Formula	Symmetry	Functional	ΔHf [eV per atom]
tetragonal BaNi2As2	P4/mmm, tetragonal	r²SCAN	-0.67